We ran PBEsol ΔSCF on r2SCAN+rVV10 geometries on a surface As atom (bonded to 3 Ga, and to Ga of the adsorbate; 0.2 Å below the adsorbate-free surface's top heavy atom) beside intact adsorbed GaEt3 on bare GaAs(110) (coverage 0.74 per nm²) (remark: its lab check passed, but had no case like this; at best metastable, as a reacted form is lower) and found that its As 3d5/2 binding energy shift relative to the substrate peak is 0.02 eV.
We ran LAK on r2SCAN geometries on a Zn atom (bonded to 4 O at 1.92 to 1.98 Å) (the lower in coupling of 2 such) in amorphous Ga-Zn oxide (Ga:Zn = 1:2) (defect-free, quenched sample 6) (remark: such values missed their lab check; a learned potential made the glass) and found that its ⁶⁷Zn quadrupole coupling C_Q (eQV_zz/h) is 7.9 MHz.
We ran DFT-r2SCAN on the Mn-Mn pair (Mn on Rh's site) in Rh (space group Fm-3m) (108-site supercell) (remark: this method missed its lab check on indium's pairs in Cu and Ag; this functional magnetizes the host in some of these cells, perhaps spuriously) and found that its binding energy (most stable structure identified, positive for attraction and negative for repulsion) is -0.002 eV.
We ran transition-state theory on rev-vdW-DF2//r2SCAN+rVV10 on the reaction N-SiH(NMe2)2* + NH2 → N-SiH(NH2)(NMe2)* + NMe2 (ligand's substitution by a radical; following N-H* + SiH(NMe2)3 → N-SiH(NMe2)2* + HNMe2; the grafted Si is bonded to one NH of the surface) on β-Si3N4(0001) with 6.0 NH2 and 6.0 NH per nm² (1.50 nm² cell) (remark: not checked against measurements; a barrierless path may exist; an electron probably moves on adsorption; the surface has already gained unpaired spins) and found that its log10 of the rate constant in s⁻¹ from the adsorbed state at 100 °C is 7.4, its log10 of the rate constant in s⁻¹ from the adsorbed state at 200 °C is 8.6, its log10 of the rate constant in s⁻¹ from the adsorbed state at 300 °C is 9.4 and its log10 of the rate constant in s⁻¹ from the adsorbed state at 400 °C is 10.0.
When an oxygen-site vacancy next to a gallium-on-aluminum substitution (VO–GaAl) in theta-Al2O3 (charge +1, spin 1/2, on the Al site with 4 O at a mean 1.77 Å and the O site with 3 Al at a mean 1.83 Å, about Cs symmetry, nucleus: O with 4 Al at 1.85 to 2.00 Å, 4.05 Å from the atom with the most spin) is calculated with DD-PBE0 on HSE06 geometries (remark: this charge is never the stable one; the sign means little, as η is near 1), the ¹⁷O quadrupolar coupling constant CQ is -1.85 MHz.
When the reaction CH3OH* → CH3* + OH* on Ir(111) precovered with 1.9 hfac per nm² (1.61 nm² cell, hfac: hexafluoroacetylacetonate) is calculated with harmonic transition-state theory on rev-vdW-DF2 (remark: this method missed its lab check on clean surfaces' barriers; the layer rearranges into a higher form than its reference, and a lower one may exist), the common logarithm of the rate constant of the back reaction in s⁻¹ per site, at 300 °C and unit coverages is -3.4.
When gaseous SbH(iPr)2⁺ (doublet, cation of: hydridodiisopropylantimony) is calculated with ωB97X-D3(BJ), the Hirshfeld atomic charge of Sb is 0.59 e, the Hirshfeld (stockholder) charge of the terminal H directly attached to the central Sb is 0.01 e, the Hirshfeld charge on each isopropyl ligand is 0.19 e, the net Hirshfeld spin population at the Sb site is 0.70, the Hirshfeld spin population on the terminal H atom bonded to the central Sb is 0.04 and the Hirshfeld spin population on each isopropyl ligand is 0.12.
When S on Ge's site in diamond-cubic Ge (space group Fd-3m) (in its lowest form at each charge) is calculated with DD-r2SCAN, the (2+/1+) double donor level above the valence band is 0.12 eV, the pressure coefficient of the (+2/+1) transition level relative to the valence band maximum is 8 meV/GPa and the pressure dependence of the (+2/+1) level depth below EC, d(EC − ET)/dP is 41 meV/GPa. In experiments on Ge (Fd-3m), the defect level below the conduction band is 590 meV (for S, substitutional double donor, singly ionised state D+ (+/++)).
When a shorted capacitor of polar (Pca21) Hf0.5Zr0.5O2 (001) between Mo(110) electrodes (8 cation planes thick, ordered alloy, bcc Mo strained to fit the film, abrupt single-domain model, polarization counted from cubic fluorite, with Zn in place of all the outermost cations and 1 O removed for each outermost cation at its top interface, at the top electrode) is calculated with LDA on r2SCAN+rVV10 geometries (remark: the same calculation in r2SCAN+rVV10 missed its lab check; includes any change in the interface's bonding), the ΔφBn on switching P from pointing toward the electrode to pointing away from it is 0.67 eV.
When a phosphorus-on-silicon substitution next to a lanthanum-on-hafnium substitution (PSi–LaHf) in hafnon (HfSiO4) (lowest-energy configuration for each charge state) is calculated with DD-r2SCAN (remark: not checked against measurements), the lowest eigenvalue of the elastic dipole tensor in charge state -2, with the Fermi level at the VBM (positive for lattice expansion) is 30.8 eV, the second-largest principal value of the elastic dipole tensor Pij at q = -2 with the Fermi level at the valence band edge (positive sign for expansion) is 34.8 eV and the most positive principal value of the elastic dipole tensor for charge state -2, Fermi level pinned at the VBM (positive for an expansive defect) is 43.4 eV.
We ran DFT-HSE06 on a lithium-on-aluminum substitution next to a calcium-on-aluminum substitution (LiAl–CaAl) in AlN (charge 0, spin 1/2, about C1 symmetry, nucleus: N with 1 N at 1.39 Å, 2 Al at 1.95 to 1.96 Å and 1 Li at 1.96 Å, 1.39 Å from the atom with the most spin) and found that its ¹⁴N Fermi contact hyperfine constant is 15.3 MHz, its dipolar hyperfine coupling T of ¹⁴N (A∥ = A_iso + 2T) is 21.2 MHz, its e²Qq/h (¹⁴N) is -4.30 MHz, its asymmetry parameter η is 0.83, its Voronoi atomic spin population ρ is 0.401 electrons and its s-projected spin magnetization within the atom's PAW sphere is 0.010 electrons.
When HCOOH on the bare (10-10) surface of wurtzite ZnO (coverage 0.75 per nm², reacted: split into CHO2 (on Zn) and H (on O), 1 O-H bond opened) is calculated with r2SCAN+rVV10 (remark: other products may be lower), the ΔE_ads, reactive, from the gas phase (exothermic < 0) is -2.40 eV.
When a shorted capacitor of polar (Pca21) Hf0.5Zr0.5O2 (001) between O-ended IrO2(100) electrodes (8 cation planes thick, ordered alloy, rutile IrO2 strained to fit the film, abrupt single-domain model, polarization counted from cubic fluorite, with 1/2 O added and 1/2 H added for each outermost cation at its top interface, polarized away from the top interface) is calculated with r2SCAN+rVV10 (remark: not checked against measurements), the out-of-plane electric field in the film (negative when opposite to the polarization) is -12.2 MV/cm.
When a Cl atom (in Cl2HOV; bonded to V; one of 2 alike) of the adsorbed product of the step O-VCl3* + H2O → O-VCl2(OH)* + HCl (earlier: VCl4 binds at O-H and loses Cl as HCl) on (101) surface of α-cristobalite SiO2 with a single-silanol density of 4.9 nm⁻² (θ = 0.61 nm⁻²) is calculated with HSE06 ΔSCF on r2SCAN+rVV10 geometries (remark: its lab check passed, but had no case like this; the product may have lower forms), the Cl 2p3/2 binding energy (referenced to the vacuum level of the adsorbate-free surface, calibrated to one measured line) is 204.69 eV.
When the reaction iPr-amd* → CH3CH(CH3)NC(CH2)NCH(CH3)CH3* + H* on Co/Si-terminated CoSi2(110) (iPr-amd: N,N'-diisopropylacetamidinate) is calculated with RPBE//rev-vdW-DF2, the barrier height from the adsorbed reactant to the transition state is 1.54 eV.
We ran PBE0-D3(BJ)//ωB97X-D3(BJ) on the pre-reaction complex of the gas-phase ligand exchange ReCl5 + SiH2Cl2 → ReHCl4 + SiHCl3 (triplet spin state) (remark: not checked against measurements; strong spin-orbit coupling is left out) and found that its H(298 K) − ΣH(free reactants, 298 K) is -11.2 kJ/mol.